First-principles data

compound & space group & method & result \\
\hline
Sr$_4$Pd$_8$InGa$_3$ & Fmm2, #42 & DFT (PBEsol) & DOS within ~0.4 eV of E$_F$ 0.364 states/eV per atom; ΔH$_{mix}$ relative to SrPd$_2$In (Pmmn) and SrPd$_2$Ga (Pmmn) 2.794 meV atom⁻¹ \\
LaAl$_3$Si & I4mm, #107 & vdW-DF3-opt2 & DOS within ~0.4 eV of E$_F$ 0.459 states/eV per atom \\